| crystal | system | theory | remark | result |
|---|---|---|---|---|
| Cu replacing Co at the Σ5 (310) symmetric tilt boundary about [001] in fluorite-structured CoSi₂ | solute swapped for a Co atom 0.2 Å from the plane of the boundary, one per 0.89 nm² of boundary area | DFT (r2SCAN) | not checked against measurements | segregation energy from a substitutional site in bulk CoSi2 (negative if bound) -0.77 eV |
| S substituting for Co at the coincidence interface of Si-terminated CoSi2(111) with N-terminated WC-type TaN(0001) | 1 solute per 0.86 nm², 7:12 surface unit cell match, twist angle 10.9°, TaN strain -2.2% and -2.2% | DFT (r2SCAN) | not checked against measurements; an idealized interface, with no sites tried inside the TaN; a lower structure may exist; the clean interface may be only metastable | segregation energy from a substitutional site in bulk CoSi2 (negative if bound) (most stable site) -1.14 eV |